Calculations on Rh2CuSi (space group Fm-3m) with DFT-r2SCAN yield a density of 9.922 g/cm³, a mean distance to the nearest neighbour of 2.529 Å, a lattice constant a of 5.839 Å and a mean distance from the Si site to its 8 nearest neighbours of 2.529 Å.
Calculations on LiCaBN2 (space group I-4m2) with PBE0 yield a volume of 16 Å³ per atom.
With PBEsol+U, we obtain for ZnPb3S4 (space group C2/m) a hole mass (harmonic mean over directions) of 0.228 m_e.
Calculations on InAlPSb (space group P3m1) with PET-OMat-S (machine-learned potential) yield an elastic constant C44 of 22.19 GPa, a Poisson's ratio (Hill average) of 0.276, a Vickers hardness (empirical estimate) of 4.125 GPa, a longitudinal speed of sound in a polycrystal of 4.516 km/s, a transverse speed of sound in a polycrystal of 2.511 km/s and an elastic Debye temperature of 273.5 K.
Calculations on RbK4AgSb2 (space group R-3m) with DFT-r2SCAN yield a lowest optical phonon at the zone centre (negative if imaginary) of 38.34 cm⁻¹.
With DFT-PBEsol, we obtain for WMoRh2 (space group P4/mmm) a phonon-limited resistivity at 300 K of 7 μΩ cm.
With DFT-PBEsol, we obtain for KNaAg2Se2 (space group P-3m1) a shear modulus (Hill average) of 15.93 GPa, a Young's modulus (Hill average) of 41.27 GPa, an elastic constant C11 of 92.13 GPa, an elastic constant C12 of 49.84 GPa, an elastic constant C13 of 18.97 GPa and an elastic constant C33 of 25.15 GPa.
With HSE03, we obtain for Si4GeC3 (space group P-43m) (-1.6% biaxial strain parallel to (001)) a volume of 12 Å³ per atom.
Calculations on CuCd2GaSe4 (space group I-4) (-3.6% biaxial strain parallel to (110)) with DD-r²SCANH yield a calculated band gap of 1.2 eV.
Calculations on Ag4SiGeSe6 (space group Cm) with DFT-r2SCAN yield a volume of 25 Å³ per atom.
Calculations on PdPtH6 (space group R-3) (-1.6% biaxial strain parallel to (10-10)) with TM yield a density of states within about 0.2 eV of the Fermi level of 0.149 states/eV per atom, an energy relative to the unstrained cell of 0.908 meV/atom and a mean in-plane stress, positive in tension of -1.284 GPa.
Calculations on lithia (space group P42/mnm) (Pnnm before geometry optimization) with DFT (LDA) (remark: doubtful: it includes the strain energy of another functional's geometry) yield an energy relative to the Fm-3m structure of 78.53 meV/atom.